First-principles data

At the PBEsol level, K1 Nb1 O3 [Pm3̄m, No. 221] (-0.5% strain applied along the [001] axis) shows a median energy of the optical transitions of 5.105 eV, an energy relative to the unstrained cell of 0.422 meV/atom and a uniaxial stress, positive in tension of -1.999 GPa.
According to HLE17, B1 H5 I1 N1 [Cmc2₁, No. 36] has a median energy of the optical transitions of 9.125 eV.
According to r2SCAN+D3(BJ), C5 N4 [R3c, No. 161] (biaxially strained by +3% in the (112̄0) plane, cell otherwise fixed) has a median energy of the optical transitions of 8.574 eV.
According to PBEsol, Cd1 La2 O4 [Cmce, No. 64] (cell parameters taken from La₂CuO₄) has a median energy of the optical transitions of 8.010 eV.
At the PBEsol level, Cl2 I2 K2 Mg1 [I4/mmm, No. 139] (at 0.5 GPa) shows a median energy of the optical transitions of 7.824 eV.
At the SOGGA level, ordered Mg₀.₅Cd₀.₅Se [Amm2, No. 38] (-0.5% (100) biaxial strain) shows a median energy of the optical transitions of 5.290 eV, an energy relative to the unstrained cell of 0.234 meV/atom and a mean in-plane stress, positive in tension of -0.162 GPa.
According to r2SCAN, Ca1 Nb1 O6 V1 [Cm, No. 8] ([010], [100] shear strain component = +4.5%) has a median energy of the optical transitions of 6.649 eV, an energy relative to the unstrained cell of 4.295 meV/atom and a shear stress of 2.368 GPa.
At the r2SCAN level, Pb2ZnGe2O7 [P-421m] (at 6 GPa) shows a median energy of the optical transitions of 7.967 eV.
At the r2SCAN+D3(BJ) level, C1 O2 [Cmce, No. 64] shows a median energy of the optical transitions of 9.941 eV.
At the r2SCAN level, Cu2 Ge1 Se4 Zn1 [Pmn2₁, No. 31] (cell parameters taken from Cu₂ZnSiSe₄) shows a median energy of the optical transitions of 4.223 eV.
According to PBEsol, B1 Cu2 In1 Se4 [C2, No. 5] (remark: doubtful: it relaxed to a cell whose proportions differ from the given one's by over 8%) has a median energy of the optical transitions of 3.636 eV.
According to PBEsol, Cd1 Cu2 Ge1 S4 [Pmn2₁, No. 31] (at 12 GPa) has a median energy of the optical transitions of 4.961 eV.
According to LDA, SiSe2 [Ibam] (at 6 GPa) has a median energy of the optical transitions of 5.353 eV.
According to PBEsol, CaIrO3-type MgGeO₃ (biaxially strained by +2% in the (100) plane, cell otherwise fixed) has a median energy of the optical transitions of 9.719 eV, an energy relative to the unstrained cell of 9.606 meV/atom and a mean in-plane stress, positive in tension of 8.297 GPa.
According to G0W0+BSE, NiAs-type BaO (-2.4% (112̄0) biaxial strain) has a median energy of the optical transitions of 7.172 eV.
According to r2SCAN, Ag1 Cr1 Li1 O4 [I4̄, No. 82] (+3.6% strain applied along the [001] axis) has a median energy of the optical transitions of 4.480 eV, an energy relative to the unstrained cell of 1.448 meV/atom and a uniaxial stress, positive in tension of 0.911 GPa.
According to MS0, Mg3SSe2 [Immm] has a median energy of the optical transitions of 6.825 eV.
According to r2SCAN, Li4 S6 Si1 Sn1 [P1, No. 1] (+1.5% strain applied along the [100] axis) has a median energy of the optical transitions of 7.040 eV, an energy relative to the unstrained cell of 0.623 meV/atom and a uniaxial stress, positive in tension of 0.751 GPa.
According to N12, Ag1 Se8 Y5 [I4̄, No. 82] ([001], [100] shear strain component = +3.38%) has a median energy of the optical transitions of 3.960 eV, an energy relative to the unstrained cell of 2.348 meV/atom and a shear stress of 0.987 GPa.
According to mTASK, InSnO3 [P-31m] (-0.8% biaxial strain in the (0001) plane) has a median energy of the optical transitions of 8.321 eV.
According to MS-B86bl, Cd1 Ge1 K2 Se4 [I4̄, No. 82] has a median energy of the optical transitions of 5.478 eV.
At the r2SCAN level, O3 Si1 Zn1 [Cmcm, No. 63] shows a median energy of the optical transitions of 12.52 eV.
At the TASK level, ScAl3N4 [Amm2] (C2 order) shows a median energy of the optical transitions of 8.944 eV.
According to r2SCAN+D3(BJ), ordered Hf₀.₅Zr₀.₅Se₃ [Pm, No. 6] has a median energy of the optical transitions of 4.354 eV.